With HSE06+D3, we obtain for 2H-tin(IV) sulfide in #164 a volume of 21.8 Å³/atom.
With derived from HSE06, and from the study of doping limits (r2SCAN, against HSE06's band edges), we obtain for Cs13NaMgGe16 in P21/c a span between the two doping limits of 0.28 eV.
With r2SCAN+U+rVV10, we obtain for Ti4Ge7TcF32 in P1 (remark: the magnetic order is undecided) a net moment of 0.11 μB/atom.
Calculations on a neutral vacancy on the N sublattice in Si<sub>5</sub>O<sub>2</sub>N<sub>2</sub> in #4 with r2SCAN yield a change of the net moment by a vacancy of 1 μB.
With r2SCAN, we obtain for TiTaBi in #129 a net moment of 0.00 μB/atom.
With HSE06, we obtain for FeTi<sub>3</sub>TaO<sub>10</sub> in #74 a net moment of 0.00 μB/atom.
With r2SCAN, we obtain for the (101) surface of EuGa14SiAs16 in I-42m a surface energy of 0.60 J/m2.
With r2SCAN, we obtain for a VRu<sub>6</sub>Ir<sub>2</sub>(310) slab in #63 a surface energy of 3.00 J/m2.
With r2SCAN, we obtain for a Mg<sub>2</sub>Pt<sub>7</sub>Au(115) slab in #123 a work function of 4.98 eV.
With r2SCAN, we obtain for MnGaN<sub>2</sub> in #122 (remark: the magnetic order is undecided) a largest atomic moment of 3.09 μB and a magnetisation of 0.00 T.
Calculations on Gd3TiO5N in Cmc21 with HSE06 yield an energy of formation of -3.17 eV/atom.
With r2SCAN, we obtain for an interstitial H atom in Y<sub>2</sub>PdZn<sub>16</sub> in #160 a change of the cell's net moment with one H atom added of 0.00 μB.
With r2SCAN+rVV10, we obtain for B<sub>5</sub>AsP<sub>4</sub> in #20 a net moment of 0.00 μB/atom.
With r2SCAN, we obtain for the (0001) surface of SrTbIr4 in R-3m a surface energy of 1.27 J/m2.
With PBEsol, we obtain for LiZr<sub>3</sub>Pd<sub>2</sub>N in #227 an energy of formation of -0.95 eV/atom.
With r2SCAN+U+rVV10, we obtain for K<sub>4</sub>Co<sub>7</sub>O<sub>14</sub> in #146 a largest atomic moment of 1.05 μB, a magnetisation of 0.00 T and a lead of parallel spins over the best other order of -7 meV per magnetic atom.
With r2SCAN+rVV10, we obtain for a Ru<sub>2</sub>ZnSn(10-10) slab in #194 a work function of 4.39 eV.
With r2SCAN, we obtain for Ni2GaSi in P-6m2 an energy of formation of -0.45 eV/atom.
Calculations on LiZr<sub>2</sub>O<sub>3</sub> in #193 with r2SCAN yield an energy of formation of -2.88 eV/atom.
With r2SCAN, we obtain for NaRh6In5 in C2/m a volume of 16.4 Å³/atom.
With r2SCAN+rVV10, we obtain for a Cs<sub>8</sub>TlPb<sub>8</sub>Br<sub>23</sub>(031) slab in #8 a surface energy of 0.25 J/m2.
With the study of adsorption in HSE06 (starting from r2SCAN's structures), we obtain for the (100) facet of periclase (magnesia) an adsorption energy of H2O by HSE06 of -0.45 eV.
Calculations on Li<sub>3</sub>Sr<sub>3</sub>Nd<sub>3</sub>Mg<sub>17</sub>Zn<sub>3</sub> in #160 with r2SCAN yield an energy of formation of -0.11 eV/atom.
Calculations on TiNb<sub>15</sub>Co<sub>16</sub>Ge<sub>12</sub>Si<sub>4</sub> in #6 with r2SCAN yield a largest atomic moment of 0.42 μB, a magnetisation of 0.00 T and a size of the spin polarisation at Fermi level of 0.00 %.
With r2SCAN, we obtain for Ba<sub>2</sub>LaTaO<sub>6</sub> in #14 a volume of 16.2 Å³/atom.
Calculations on BaCaSi<sub>2</sub>N<sub>4</sub> in #57 with r2SCAN+rVV10 yield a volume of 13.8 Å³/atom.
Calculations on V4CoNi3Cu4 in P2/m with r2SCAN yield a largest atomic moment of 0.83 μB.
With r2SCAN, we obtain for a Ti<sub>4</sub>InC<sub>3</sub>(0001) slab in #194 a surface energy of 1.84 J/m2.
Calculations on Te<sub>15</sub>SeO<sub>48</sub> in #148 with r2SCANh yield a calculated band gap with spin-orbit coupling of 2.76 eV, a density of 6.36 g/cm³ and an energy above competing phases of 27 meV/atom.
Calculations on CsSc<sub>3</sub>ReRuSn in #139 with r2SCAN yield a density of 6.17 g/cm³, a cohesive energy of 4.54 eV/atom and a states at Fermi level of 0.144 per eV per atom.
With r2SCAN, we obtain for CuAlSi<sub>2</sub>P<sub>4</sub> in #31 a shear modulus of 61 GPa and a Young's modulus of 152 GPa.
With learned potential, on a structure that it relaxed and DFT didn't, we obtain for a Cu<sub>3</sub>S<sub>2</sub>(0001) slab in #166 (slab: large) an adsorption energy of H by a learned potential, on a structure that it relaxed and DFT didn't of 0.12 eV.